DFT results

Formula & Symmetry & Method & Remark & Energy of mixing from Ba4SbSe2Br and Pb4SbSe2Br in the I4/mmm structure [meV/atom] \\
\hline
Ba2Pb2SbSe2Br & I4/mmm & LDA & doubtful: it includes the strain energy of another functional's geometry & 26.91 \\